First-principles data

hybrid DFT (HSE06) run on O interstitial near the m-HfO2(001)/a-SiO2 interface, 2.3 Å into the monoclinic HfO2 from interface 2, bonded to 3 Hf at charge 0, bonded to 3 Hf at charge -2 (remark: one site in one model; a metastable level; the defect moves or rebonds away from this site; its depth differs with its charge; this method missed its lab check) finished: -1/-2 transition energy with respect to the valence-band top of monoclinic HfO2 = 1.98 eV, ε(-1/-2) below the conduction band minimum of monoclinic HfO2 = 3.70 eV, defect level (-1/-2) above EV of a-SiO2 = 2.58 eV, trap level (-1/-2) below EC of a-SiO2 = 4.90 eV
DFT (r2SCAN) run on O vacancy in the interface region of GeO2 on Ge(001), model 2, 1.5 Å into the Ge from interface 1, total charge +1, reaction: Ge-H-Ge → Ge-Ge + H on a nearby anion (remark: one path at one site in one model; not checked against measurements) finished: forward reaction barrier = 0.84 eV